r2SCAN+rVV10 gives a bilayer of GaSe-type GaInS2 (S-In-Ga-S from the bottom) on PtSe2 with its upper layer shifted 1/6 of the cell's long diagonal from AbC CbbC stacking (sites lettered from the bottom, anions in capitals, strained to a common lattice, AbC AccA is at 1/3) (remark: not checked against measurements) an energy relative to AbC AccA stacking of 50.08 meV per unit cell, an interlayer spacing between the facing atomic planes of 3.493 Å and an electrostatic potential step (vacuum above minus below) of 438.5 mV.